H-covered Si0.5Ge0.5(001)-2×1, strained to the lattice of Si (−2.0%), reaction Ge2H6(g) + H* → GeH3* + GeH4(g) (exchange with a surface group; the molecule's Ge atom gives one of its own H atoms to the leaving group, and takes the surface's) at a surface Si atom, 2.36 nm² cell / ωB97M-V//r2SCAN+rVV10 (remark: not checked against measurements; one random arrangement of the alloy) / adsorption energy prior to reaction, negative for binding: -0.50 eV / net reaction energy including product desorption, from separated reactants to separated products: -0.16 eV / E_rxn with the gaseous product still adsorbed, relative to the separated reactants: -0.37 eV / desorption energy of the volatile product: 0.21 eV
Si(110) surface with all other surface sites capped by H, reaction SiH2Cl2(g) → SiHCl2* + H* (dissociative adsorption) at two top atoms that surface each other across a trough (bare Si and bare Si), 1.25 nm² cell / rev-vdW-DF2//r2SCAN+rVV10 (remark: not checked against measurements) / adsorption energy prior to reaction, negative for binding: -0.27 eV / E(product) − E(separated reactants): -2.34 eV
low-cristobalite SiO2(101) with 4.9 single silanol groups per square nanometre, reaction O-SiMe3* + NH3 → O-H* + SiMe3(NH2) (inhibitor's displacement; following O-H* + SiMe3(NMe2) → O-SiMe3* + HNMe2; the grafted Si is bonded to one O of the surface), 1.63 nm² cell / r2SCAN+rVV10 (remark: not checked against measurements) / adsorption energy prior to reaction, negative for binding: -0.72 eV / net reaction energy including product desorption, from separated reactants to separated products: 1.05 eV / E_rxn with the gaseous product still adsorbed, relative to the separated reactants: 0.18 eV / desorption energy of the volatile product: 0.86 eV